{"compound": "(101) surface of α-cristobalite SiO2 with 4.9 F/nm²", "system": "ligand transfer F* + Al(CH3)2(OCH3) → OCH3* + AlF(CH3)2, which hands OCH3 to a top Si atom (originally bonded to 3 O and 1 F), A = 1.63 nm² per surface cell", "method": "HSE06-D3(BJ)//r2SCAN+rVV10", "remark": "r2SCAN+rVV10 missed its lab check on barriers; no saddle was found", "barrier height measured from the adsorbed state [eV]": 0.85, "overall barrier including desorption (largest rise from any state to a later one) [eV]": 0.85}
{"compound": "Ge(111) with every top Ge atom bearing a single H", "system": "etch step (*Ge)3GeBr + HF(g) → (*Ge)2GeBrF + *GeH (HF breaking the Ge-Ge back bond), A = 1.25 nm² per surface cell", "method": "rev-vdW-DF2//r2SCAN+rVV10", "remark": "r2SCAN+rVV10 missed its lab check on barriers", "barrier height measured from the adsorbed state [eV]": 2.17, "transition-state energy relative to the separated reactants [eV]": 1.90, "reverse barrier [eV]": 1.25}
{"compound": "Si(100)-(2×1) passivated with one F per dimer atom (two per dimer)", "system": "etch step F(g) → F (on the site's own Sn), with the surface's Si-Si parted, and Si-F formed, and Sn-F parted (the first reaction of F• near the Sn-Si back bond of (*Si)SnF3; once the site has reacted with 2 F2; Sn in place of the reacting Si atom), A = 1.18 nm² per surface cell", "method": "r2SCAN+rVV10", "remark": "this method missed its lab check on barriers; another bond may react more easily; no saddle was found; semilocal DFT tends to lower or remove radicals' barriers", "E_a from the initial state of the path [eV]": 0.00}